Calculated properties

wolframite-type MgMoO4, Ag-for-Mo substitution (Ag_Mo), 1 out of 4; GGA-PBEsol; substitution energy E_sub: 11.49 eV
Al3 Ga1 N3 P1 (space group Cm, monoclinic); r²SCAN; lattice constant a: 22.12 Å; b-axis lattice constant: 3.308 Å; length of lattice vector c: 5.716 Å